Computed values

amorphous SiO2 with 4.1 OH per nm², etch step (*O)3Si(OH) + HI(g) → (*O)3SiI + H2O(g) (HI replacing OH), at a site where one Si atom starts bonded to O at 1.59, O at 1.61, O at 1.64, O at 1.65 Å, 1.45 nm² cell by r²SCAN+rVV10 (remark: one patch of a glass that a learned potential made; one site of one small amorphous model; the surface is metastable, as it has a lower form) → bond distance of the new Si–I bond in the final state 2.42 Å